FeCo$_{2}$AlC (space group P4/mmm, #123), +1% biaxial strain in the (100) plane by MACE-MPA-0 (machine-learned potential) => atomic volume 10.6 Å^3/atom
LaYTl$_{2}$Te$_{4}$ (space group P2/m, #10) by r2SCAN => atomic volume 36.7 Å^3/atom
WVIr$_{2}$ (space group P4/mmm, #123) by TM (remark: doubtful: the cell isn't fully relaxed) => formation energy -0.37 eV/atom
In$_{3}$GaTeSe$_{3}$ (space group Pm, #6) by LDA (remark: doubtful: it relaxed to a cell whose proportions differ from the given one's by over 8%) => formation energy -0.39 eV/atom
BeZn$_{3}$Se$_{4}$ (space group P$\bar{4}$3m, #215) by PET-OMAD-S (machine-learned potential) => direction-averaged lattice contribution to the thermal conductivity at room temperature 15.88 W/m·K, Tr(κ$_{L}$)/3 at room temperature with zero isotopic mass variance 17.09 W/m·K
BaSr$_{3}$O$_{4}$ (space group Pm$\bar{3}$m, #221), -2% biaxial strain in the (001) plane by PBEsol => lowest optical-branch frequency at the BZ center (negative for an imaginary mode) -54.31 cm⁻¹
Ga$_{2}$SeTe$_{2}$ (space group Imm2, #44), +2% biaxial strain in the (001) plane by PBEsol (remark: doubtful) => average ε$_{∞}$ 10.37, long-wavelength refractive index n$_{∞}$ averaged over polarisation directions 3.219
SrZnSO$_{5}$ (space group C2/c, #15) by PET-OMat-S (machine-learned potential) => lowest optical-branch frequency at the BZ center (negative for an imaginary mode) -320.4 cm⁻¹
GaSeF (space group P21/m) by rVV10 => lowest optical-branch frequency at the BZ center (negative for an imaginary mode) 53.76 cm⁻¹
Hf4BN3 (space group Pm-3m) by r2SCAN => calculated band gap 0.00 eV
InSiS$_{3}$ (space group P$\bar{3}$1m, #162), +0.5% biaxial strain in the (0001) plane by LDA => atomic volume 20.9 Å^3/atom
In$_{2}$CoNiSb$_{2}$ (space group R3m, #160), -1% biaxial strain in the (10-10) plane by HSE06 => atomic volume 19.2 Å^3/atom